Formula, Symmetry, Case, Theory, Remark, Surface energy [J/m²]
Be15CrO16, Cm, (001) surface, r2SCAN meta-GGA, -, 1.2
hexagonal CHf5Sb3, No. 193, (21-30) slab, r2SCAN meta-GGA, -, 1.1
trigonal Ag2CaS2, No. 164, (10-12) slab, r2SCAN meta-GGA, -, 0.5
YSc2Mg2, Cmcm, (100) surface, GGA-PBEsol, -, 1.1
Ho3Co4Ga4, I-43m, "(111) surface, no spin", r2SCAN meta-GGA, -, 1.8
cubic Au16PdY15, No. 225, (111) slab, r2SCAN meta-GGA, -, 1.0
KSnAs, P63mc, (0001) surface, r²SCAN+rVV10, may be polar, 0.5
cubic BiMg2O4, No. 227, (311) slab, r2SCAN meta-GGA, -, 0.9